According to HSE12, Ag2SrSiS3Se in P1 has an electron effective mass m* of 0.26 m0.